DFT results

compound  system  functional  remark  result
4H-SiC  nearest-neighbor Si_{C}–Hᵢ pair, on the quasi-cubic site of C, net spin 0 μB at charge +1 and 1 μB at charge 0, in a metastable form at charge 0  HISS + one-dimensional multiphonon theory with HSE06 coupling  one charge is never the lowest (negative U); from an extrapolated curve; such values missed their lab check badly, and real capture can be far faster  direct multiphonon capture cross-section at 300 K (electron capture at charge +1) 5e-14 cm²
gas-phase reaction [Sr(NEt2)2]2 → 2 Sr(NEt2)2  -  ωB97M-V//PBE0-D3(BJ)  not checked against measurements  Gibbs energy of reaction at 700 K and 1 bar 72 kJ/mol
reaction ScCp2Cl* → Sc(cyclo[CCHCHCHCH])CpCl* + H* on Al/Sc-terminated Al3Sc(111) precovered with 6.9 Cl per nm²  2.03 nm² cell  harmonic transition-state theory on RPBE//rev-vdW-DF2  an adsorbed state may be short-lived; may be too fast, as any rise to the separated fragments isn't counted  log10 of the forward rate constant in s⁻¹ (200 °C) -12.6; log10 of the forward rate constant in s⁻¹ (300 °C) -8.4; log10 of the forward rate constant in s⁻¹ (400 °C) -5.4
hydrolytic cleavage of the Si–O bond in aqueous Si(OH)₃-OH  1 further explicit water, in pure water, an alternative to the lowest path found, associative path  ωB97M-V/C-PCM//B3LYP-D4  this method missed its lab check  Gibbs energy barrier at 25 °C (largest rise from the reactants or any minimum reached first) 108.7 kJ/mol